According to vdW-DF2, AgRu (space group R-3m) has a density of states within about 0.2 eV of the Fermi level of 1.659 states/eV per atom, a mean Fermi velocity of 3.029 10⁵ m/s and an energy relative to the P4/mmm structure of -73.23 meV/atom. According to DFT-LDA, Ba$_{3}$Ga$_{2}$Ge$_{2}$ (space group Immm) (biaxially strained by +2.4% in the (001) plane) has a density of states within about 0.2 eV of the Fermi level of 0.340 states/eV per atom. At the GGA-PBEsol level, TiNi$_{2}$Sb (space group Fm$\bar{3}$m) (lattice fixed to that of ZrNi$_{2}$Sb) shows a density of states within about 0.2 eV of the Fermi level of 0.599 states/eV per atom, a mean Fermi velocity of 3.728 10⁵ m/s and a largest spin moment on one atom of 0.000 μB. According to r²SCAN, ZrTiSi (space group P4/nmm) has a density of states within about 0.2 eV of the Fermi level of 0.739 states/eV per atom. At the GGA-PBEsol level, Ir$_{7}$Al$_{3}$ (space group C2/m) shows a density of states within about 0.2 eV of the Fermi level of 0.548 states/eV per atom. At the GGA-PBEsol level, Ti$_{4}$RuAu (space group P4/mmm) (+1.2% [001] uniaxial strain) shows a density of states within about 0.2 eV of the Fermi level of 0.605 states/eV per atom and a uniaxial stress, positive in tension of 1.359 GPa. At the DFT-LDA level, CrRh$_{6}$Sn (space group P4/mmm) shows a density of states within about 0.2 eV of the Fermi level of 0.757 states/eV per atom, a spin polarisation near the Fermi level of 8.36 % and a largest spin moment on one atom of 0.354 μB. According to r²SCAN, TiRuAl$_{5}$ (space group P4/mmm) ((001) biaxial strain, ε$_{∥}$ = -3%, ε$_{⊥}$ = 0) has a density of states within about 0.2 eV of the Fermi level of 0.341 states/eV per atom, an energy relative to the unstrained cell of 27.26 meV/atom and a mean in-plane stress, positive in tension of -9.549 GPa. At the GGA-PBEsol level, BaCdCu$_{2}$P$_{2}$ (space group P$\bar{3}$m1) shows a density of states within about 0.2 eV of the Fermi level of 0.139 states/eV per atom. At the mBEEF level, MgSc2TiO (space group P4/mmm) shows a density of states within about 0.2 eV of the Fermi level of 0.733 states/eV per atom. At the HSE level, AgCu3Au3In (space group P-6m2) shows a density of states within about 0.2 eV of the Fermi level of 0.178 states/eV per atom. According to GGA-PBEsol, Sc$_{4}$BiTe$_{2}$Se (space group I4/mmm) has a density of states within about 0.2 eV of the Fermi level of 0.540 states/eV per atom. According to r²SCAN, MoFe$_{8}$ (space group I4/mmm) (remark: doubtful) has a density of states within about 0.2 eV of the Fermi level of 1.040 states/eV per atom, a spin polarisation near the Fermi level of -61.76 % and a largest spin moment on one atom of 2.353 μB. At the vdW-DF2 level, GeSbTe3 (space group R3m) (+4.5% biaxial strain in the (0001) plane) shows a density of states within about 0.2 eV of the Fermi level of 0.763 states/eV per atom. According to r2SCAN+rVV10, ordered Sn$_{0.5}$Si$_{0.5}$C (space group Pmm2) has a density of states within about 0.2 eV of the Fermi level of 0.303 states/eV per atom. At the r2SCAN+SOC level, Ag$_{2}$Te$_{3}$ (space group Immm) shows a density of states within about 0.2 eV of the Fermi level of 0.274 states/eV per atom. According to r²SCAN, Te (space group Pm-3m) (at 6 GPa) has a density of states within about 0.2 eV of the Fermi level of 0.488 states/eV per atom and a mean Fermi velocity of 17.25 10⁵ m/s. According to MS-B86bl, HgSnAs$_{2}$ (space group Cm) has a density of states within about 0.2 eV of the Fermi level of 0.215 states/eV per atom and a mean Fermi velocity of 4.234 10⁵ m/s. At the GGA-PBEsol level, Hf5Ir4Co (space group P4/mmm) (remark: not the ground state) shows a density of states within about 0.2 eV of the Fermi level of 0.740 states/eV per atom, a spin polarisation near the Fermi level of -2.24 % and a largest spin moment on one atom of 1.298 μB. According to PBEsol+SOC, NpS (space group Fm-3m) (remark: doubtful: the average over energy may be far from the value at the Fermi level itself, and can even change the other way) has a density of states within about 0.2 eV of the Fermi level of 2.580 states/eV per atom. According to HSEsol, Ir$_{7}$Pb (space group Fm$\bar{3}$m) (remark: doubtful) has a density of states within about 0.2 eV of the Fermi level of 0.469 states/eV per atom. According to BEEF-vdW, Mn$_{2}$FeCoC$_{4}$ (space group I$\bar{4}$) (lattice fixed to that of Mn$_{2}$FeCoN$_{4}$) has a density of states within about 0.2 eV of the Fermi level of 0.391 states/eV per atom, a spin polarisation near the Fermi level of -92.69 % and a largest spin moment on one atom of 0.757 μB. At the r²SCAN level, Ba$_{2}$SrRuSe$_{6}$ (space group R$\bar{3}$) shows a density of states within about 0.2 eV of the Fermi level of 0.539 states/eV per atom, a spin polarisation near the Fermi level of -11.80 % and a largest spin moment on one atom of 1.596 μB. According to GGA-PBEsol, Mn4Co2SnSi (space group P-4m2) (on the lattice of Mn4Co2SiGe) has a density of states within about 0.2 eV of the Fermi level of 0.724 states/eV per atom, a spin polarisation near the Fermi level of 92.08 % and a largest spin moment on one atom of 2.791 μB. According to GGA-PBEsol, CrIr$_{7}$ (space group Fm$\bar{3}$m) ((111) biaxial strain, ε$_{∥}$ = +3%, ε$_{⊥}$ = 0) has a density of states within about 0.2 eV of the Fermi level of 0.934 states/eV per atom, a spin polarisation near the Fermi level of 16.57 %, a largest spin moment on one atom of 2.154 μB, a magnetocrystalline anisotropy per volume (positive for an easy axis) of 0.157 MJ/m³, an orbital moment of the most magnetic element of 0.095 μB and an energy relative to the unstrained cell of 61.60 meV/atom. According to HSE, MnFe$_{3}$PtNi (space group Pmm2) (at a pressure of 2.5 GPa) has a density of states within about 0.2 eV of the Fermi level of 0.243 states/eV per atom, a spin polarisation near the Fermi level of -15.15 % and a largest spin moment on one atom of 3.888 μB. At the vdW-DF2 level, In$_{3}$B$_{2}$As$_{2}$Sb$_{3}$ (space group Cm) shows a density of states within about 0.2 eV of the Fermi level of 0.088 states/eV per atom. According to DFT-LDA, ReSTe (space group P-6m2) has a density of states within about 0.2 eV of the Fermi level of 0.845 states/eV per atom. According to GGA-PBEsol, Y$_{4}$Zn$_{3}$Ga (space group R$\bar{3}$m) (+3.6% strain along the [1$\bar{1}$00] axis, no transverse cell relaxation) has a density of states within about 0.2 eV of the Fermi level of 0.942 states/eV per atom, an energy relative to the unstrained cell of 10.14 meV/atom and a uniaxial stress, positive in tension of 4.098 GPa. According to r²SCAN, In$_{3}$Te$_{4}$ (space group R$\bar{3}$m) ([11$\bar{2}$0]–[0001] shear strain: +6.75%) has a density of states within about 0.2 eV of the Fermi level of 0.194 states/eV per atom. According to DFT-LDA, MoPt3 (space group Pm-3m) (-0.75% biaxial strain in the (001) plane) has a density of states within about 0.2 eV of the Fermi level of 1.524 states/eV per atom, a mean Fermi velocity of 2.798 10⁵ m/s and a largest spin moment on one atom of 0.000 μB. According to GGA-PBEsol, CeRuFe (space group Imma) has a density of states within about 0.2 eV of the Fermi level of 1.374 states/eV per atom, a spin polarisation near the Fermi level of -33.01 % and a largest spin moment on one atom of 1.842 μB.